Computed values

With LAK on r2SCAN geometries, we obtain for an O atom (bonded to 1 In, 1 Ga and 2 Zn; 3.58 Å from the defect) at an O vacancy (charge 0; the missing O was bonded to 1 In, 1 Ga and 2 Zn; nearest metals Ga at 1.7 Å, In at 1.8 Å, Zn at 2.5 Å, Zn at 2.6 Å and Ga at 3.4 Å) in amorphous InGaZnO4 (cooled at 270 K/ps) (remark: such values missed their lab check; a learned potential made the glass) a ¹⁷O quadrupolar coupling constant C_Q of -1.56 MHz.